Calculations on substitutional B on the C site near the SiO₂/4H-SiC(112̄0) interface (2.2 Å on the 4H-SiC side of interface 1) with hybrid DFT (HSE06) (remark: one site in one model; includes a wider rearrangement of the stack; this method missed its lab check) yield a defect level (+2/+1) above EV of 4H-SiC of 0.00 eV and a defect level (+1/-1) above EV of 4H-SiC of 1.12 eV.
With RPBE//r²SCAN+rVV10, we obtain for the reaction O-Sb(OEt)2* + H → O-Sb(OEt)(OCHMe)* + H2 (hydrogen abstraction by a radical; following O-H* + Sb(OEt)3 → O-Sb(OEt)2* + EtOH; the grafted Sb is bonded to one O of the surface) on α-cristobalite SiO₂(101) surface with a single-silanol density of 4.9 nm⁻² (slab model with a 1.63 nm² lateral cell) (remark: not checked against measurements) an adsorption energy before reaction, E(adsorbed) − E(separated) of 0.07 eV, an overall reaction energy, from separated reactants to separated products of -0.56 eV, a reaction energy ΔE, separated reactants → adsorbed products (before desorption) of -0.55 eV and an energy required to desorb the gaseous product of -0.01 eV.